{"formula": "CrFeCo2N4", "sg": "Cm", "xc": "r²SCAN", "shortest distance from N to its first shell of neighbours [Å]": 1.760, "longest distance from N to its first shell of neighbours [Å]": 1.889}
{"formula": "HfGe4SiN8", "sg": "C2/m", "xc": "GGA-PBEsol", "shortest distance from N to its first shell of neighbours [Å]": 1.864, "longest distance from N to its first shell of neighbours [Å]": 2.115}